According to r2SCAN+rVV10, tin hexathiohypodiphosphate (Sn2P2S6) in R-3 has a gap slope with pressure of -70.4 meV/GPa, a theoretical gap slope with log volume of 1.44 eV, a theoretical least direct gap slope with log volume of 3.35 eV and a hydrostatic bulk modulus of 20.5 GPa.
At the r2SCAN+rVV10 level, CaAg2SnSe4 in I222 shows a gap slope with pressure of -174 meV/GPa, a theoretical gap slope with log volume of 5.36 eV, a theoretical least direct gap slope with log volume of 4.91 eV and a hydrostatic bulk modulus of 30.8 GPa.